Calculated properties

- Ti3MoC4 [R-3m, No. 166]: r2SCAN formation energy -0.75 eV per atom
- Lu1.5Sc0.5Si2O7 [C2/m, No. 12], disordered solid solution: r2SCAN formation energy -3.47 eV per atom
- Ni2.167Mn0.833V2O8 [Cmce], random alloy: r²SCAN+U formation energy -2.00 eV per atom
- Bi4Ge0.2Sn0.8Te7 [P-3m1, No. 164], disordered solid solution: r²SCAN+rVV10 formation energy -0.26 eV per atom
- As2Se3 [P21/m]: r²SCAN+rVV10 formation energy -0.11 eV per atom; vs experiment: As2Se3 (phase not stated): formation enthalpy -102.6 kJ/mol
- Zn2GaF8 [P-1, No. 2]: r²SCAN+rVV10 formation energy -2.39 eV per atom
- CaPbBr4 [C2/m, No. 12]: r²SCAN+rVV10 formation energy -1.66 eV per atom
- NaAg2TcBr8 [P2/m, No. 10]: r²SCAN+rVV10 formation energy -0.68 eV per atom
- Ca2IrB [R3m]: r²SCAN+rVV10 formation energy -0.43 eV per atom
- NbN0.233S0.767 [P-6m2], random alloy: r2SCAN formation energy -1.00 eV per atom
- cinnabar mercury telluride: r²SCAN+rVV10 formation energy -0.15 eV per atom; vs experiment: HgTe (F-43m): formation enthalpy -7.6 kcal/mol (298 K)
- Ta3GaC2 [P63/mmc, No. 194]: r2SCAN formation energy -0.64 eV per atom
- Ti3Al0.25Si0.75C2 [P63/mmc, No. 194], disordered solid solution: r2SCAN formation energy -0.92 eV per atom
- Sr1.9Ba1.1V2O8 [R-3m, No. 166], disordered solid solution: r2SCAN (remark: The cell didn't keep the structure that is given, since the atoms of one kind of site moved 0.17 Å together, so its values are those of a distorted form) formation energy -3.12 eV per atom
- RhI2Cl [C2/m]: r²SCAN+rVV10 formation energy -0.54 eV per atom
- thiospinel MnSc2S4: r2SCAN formation energy -1.90 eV per atom